MoAl2 (I4/mmm) by PBEsol => unit-cell edge length a 3.214 Å, lattice constant c 8.782 Å, D_calc 5.487 g/cm^3, average distance from each atom to its closest neighbor 2.672 Å